{"compound": "gas-phase reaction As(nPr)3 → As(nPr)2 + nPr", "method": "PBE0-D3(BJ)", "As-C bond length to the leaving ligand in the reactant [angstrom]": 1.972, "total Wiberg-Mayer bond order to the leaving ligand": 0.96, "relaxed bond force constant k_relaxed for the bond that dissociates [N/m]": 237, "q_Bader(leaving ligand) in the reactant [e]": -0.28, "D_e (frozen fragment geometries) [kJ/mol]": 302}
{"compound": "the gas-phase reaction AsH2(vinyl) → AsH2 + vinyl", "method": "PBE0-D3(BJ)", "As-C bond length to the leaving ligand in the reactant [angstrom]": 1.943, "total Wiberg-Mayer bond order to the leaving ligand": 0.99, "relaxed bond force constant k_relaxed for the bond that dissociates [N/m]": 265, "q_Bader(leaving ligand) in the reactant [e]": -0.31, "D_e (frozen fragment geometries) [kJ/mol]": 325}
{"compound": "gas-phase reaction As(CF3)3 → As(CF3)2 + CF3", "method": "PBE0-D3(BJ)", "As-C bond length to the leaving ligand in the reactant [angstrom]": 2.021, "total Wiberg-Mayer bond order to the leaving ligand": 0.87, "relaxed bond force constant k_relaxed for the bond that dissociates [N/m]": 214, "q_Bader(leaving ligand) in the reactant [e]": -0.32, "D_e (frozen fragment geometries) [kJ/mol]": 261}
{"compound": "gas-phase reaction As(vinyl)3 → As(vinyl)2 + vinyl", "method": "PBE0-D3(BJ)", "As-C bond length to the leaving ligand in the reactant [angstrom]": 1.944, "total Wiberg-Mayer bond order to the leaving ligand": 0.95, "relaxed bond force constant k_relaxed for the bond that dissociates [N/m]": 248, "q_Bader(leaving ligand) in the reactant [e]": -0.34, "D_e (frozen fragment geometries) [kJ/mol]": 319}